Simulation summary

crystal & system & method & remark & length of the new Mo-O bond in the product [Å] \\
\hline
amorphous TiO2 with 4.1 OH per nm² & reaction Mo(MeCp)(CO)2(NO) → Mo(MeCp)(CO)(NO)* + CO (Mo(MeCp)(CO)2(NO) = dicarbonyl(methylcyclopentadienyl)(nitrosyl)molybdenum), 1.46 nm² cell & r2SCAN+rVV10 & one patch of a glass that a learned potential made & 2.10 \\